formula  space group  method  result  experiment
Hf2TiN3  I4/mmm  r2SCAN  ρ_calc 11.21 g/cm^3; formation energy with respect to competing phases 31 meV/atom; E_coh 7.19 eV/atom; density of states at the Fermi level 0.34 per eV per atom  -
Ni2In-type NiMnGe  -  r2SCAN  ρ_calc 7.89 g/cm^3; formation energy with respect to competing phases 39 meV/atom; E_coh 4.21 eV/atom; density of states at the Fermi level 0.31 per eV per atom  -
bridgmanite (MgSiO3)  Pnma, no. 62  r2SCAN  ρ_calc 4.10 g/cm^3; formation energy with respect to competing phases 201 meV/atom; E_coh 5.85 eV/atom  density 4083 kg/m³ (perovskite)
MgAl10O16  Cm  r2SCAN  ρ_calc 3.64 g/cm^3; formation energy with respect to competing phases 72 meV/atom; E_coh 6.30 eV/atom  -